DFT results

Formula & Space group & Case & experimental value & Theory & Remark & Result \\
\hline
orthorhombic Ca(VO)2(PO4)2 & Fdd2, #43 & element: V & - & PBEsol+U+V (U and V by linear response) & - & largest moment of an atom by PBEsol+U+V 0.75 μB \\
triclinic K2SnSe3 & P-1, #2 & (101)-oriented surface & - & r2SCAN+rVV10 & - & ionization energy 5.14 eV \\
monoclinic Cu2In2TeS3 & C2, #5 & - & - & r2SCAN+rVV10 & - & density 5.26 g/cm³; energy above competing phases 27 meV/atom; cohesive energy 3.68 eV/atom \\
orthorhombic LaIn5 & Immm, #71 & - & - & r2SCAN+rVV10 & - & elongation of the equilibrium shape 1.01; flatness of the equilibrium shape 1.013; share of the equilibrium shape on its main form of face 43 %; mean surface energy of the equilibrium shape 0.76 J/m²; formation energy of a 5 nm particle -0.239 eV per atom; sphericity of the equilibrium shape 0.95 \\
orthorhombic CsYHgTe3 & Cmcm, #63 & - & - & the study of doping limits (r2SCAN+rVV10, against HSE06's band edges) & - & n-type doping limit below the conduction-band bottom 0.42 eV; p-type doping limit above the valence-band top -0.28 eV \\
cubic Zr31TiN32 & Pm-3m, #221 & - & - & PBEsol & - & shear modulus 163 GPa; Young's modulus 407 GPa \\
HfIrCu & Imma & (103) surface & - & r2SCAN & - & work function 4.30 eV \\
layered perovskite strontium pyroniobate & Cmc21, #36 & neutral vacancy on the O sublattice (V_O) & - & r2SCAN & - & change of the net moment by a vacancy 0.77 μB \\
hexagonal Pt2B & P63/mmc, #194 & (20-21)-oriented surface & - & r2SCAN & - & work function 5.35 eV \\
defect chalcopyrite zinc gallium telluride & I-4, #82 & - & - & a fit to the RPA's screening (on r2SCAN's bands) & - & inverse range of the screening 1.16 Å⁻¹ \\
D019 yttrium trialuminide & P63/mmc, #194 & - & - & r2SCAN & - & elongation of the equilibrium shape 1.18; flatness of the equilibrium shape 1; share of the equilibrium shape on its main form of face 42 %; mean surface energy of the equilibrium shape 1.26 J/m²; formation energy of a 5 nm particle -0.273 eV per atom; sphericity of the equilibrium shape 0.95 \\
tetragonal Hf7Zr8ReO32 & I-42m, #121 & - & - & r2SCAN & the magnetic order is undecided & net moment 0.02 μB/atom \\
rhombohedral Ba24Bi15VO64 & R3m, #160 & - & - & r2SCAN & - & calculated band gap 1.98 eV \\
monoclinic NaNb2O4(AsO4) & P21/c, #14 & - & - & r2SCAN & - & shear modulus 41 GPa; Young's modulus 103 GPa \\
cubic InGa7Sb8 & F-43m, #216 & Mn-for-Ga substitution (Mn_Ga) & - & r2SCAN+rVV10, against HSE06's band edges & - & defect's acceptor level, above the valence-band top 0.12 eV; defect's deepest level, from the nearer band edge 0.12 eV \\
hexagonal RbMo3S3 & P63/m, #176 & - & - & PBEsol & - & density 5.09 g/cm³; energy above competing phases -35 meV/atom \\
triclinic Pb4TiO10 & P-1, #2 & - & - & r2SCAN & - & bulk modulus 153 GPa \\
hexagonal HoCo4Ni & P-6m2, #187 & (11-20)-oriented surface & - & r2SCAN & - & work function 3.95 eV \\
tetragonal SrMn4O8 & I4/m, #87 & - & - & r2SCAN & - & bulk modulus 172 GPa \\
6H-silicon carbide & - & - & - & G₀W₀@r2SCAN & - & calculated excess of the least direct gap over the band gap by G0W0, before the exciton 1.21 eV \\
tetragonal Fe3GaSi2 & P4/mmm, #123 & - & - & r2SCAN & - & shear modulus 145 GPa; Young's modulus 365 GPa \\
rhombohedral Zr5C3As2 & R-3m, #166 & (01-18)-oriented surface & - & PBEsol & - & work function 3.41 eV \\
hexagonal BaZnOTe & P63mc, #186 & - & - & r2SCAN+rVV10 & - & bulk modulus 51 GPa \\
T2-MgAl2C2 & - & - & - & an optimally tuned hybrid (PBE-based) & - & calculated excess of the least direct gap over the band gap, by the optimally tuned hybrid 1.32 eV; tuned share of exact exchange at short range 19.8 %; spread of the Wannier function that it's tuned on 2.31 Å² \\
orthorhombic Sc2SeS2 & Fddd, #70 & - & - & r2SCAN+rVV10 & - & density 3.52 g/cm³; energy above competing phases 1 meV/atom; cohesive energy 5.59 eV/atom \\
HoGa3 & P63/mmc & - & HoGa3 (δ, β-PuAl3 type, P63/mmc): density 8.26 g/cm³ (X-ray diffraction) & r2SCAN & - & density 8.32 g/cm³; energy above competing phases 11 meV/atom; states at Fermi level 0.27 per eV per atom \\
triclinic SbSeS5 & P1, #1 & - & - & r2SCAN+rVV10 & - & bulk modulus 9 GPa \\
hexagonal TmAgSi & P-62m, #189 & - & - & r2SCAN & - & volume 19.2 Å³/atom \\
Mn2FeZnN & P4/mmm & (100) surface & - & r2SCAN & on the MnZn side of (100), next to Mn & barrier to splitting gaseous H2 in r2SCAN 0.13 eV; transition-state energy for splitting H2 in r2SCAN 0.13 eV \\
monoclinic MgMn2(PO4)2 & P21/c, #14 & (100)-oriented surface, on: cation & - & r2SCAN+U & - & adsorption energy of H2O on a metal or metalloid ion -1.18 eV; adsorption energy of NH3 on a metal or metalloid ion -1.31 eV; adsorption energy of H2O on a metal or metalloid ion less that of NH3 0.13 eV \\
tetragonal Ti3B2 & P4/mbm, #127 & - & - & r2SCAN & - & volume 11.8 Å³/atom \\
Ca2Ti3O8 & C2/m & - & - & r2SCAN & - & density-of-states mass of the electrons 3.37 mₑ; density-of-states mass of the holes 5.52 mₑ; electrons' least distance to the next band, among the states near their edge 0.09 eV; electron mass in the lightest direction 1.60 mₑ; electron mass in the heaviest direction 6.19 mₑ; distance from the electrons' edge to the other spin's 0.00 eV \\